At the r2SCAN level, W transport along the coincidence interface of Rh(111) with TaN(0001) of WC type, Ta-terminated (16:13 lattice match, 13.9° rotation, strains of 1.5% and 1.5% in TaN) (remark: this method missed its lab check; an idealized interface; metastable, as the host can rebuild around the defect) shows an energy difference between the substitutional W–vacancy pair on Rh sites and the most stable state of W there of 1.35 eV.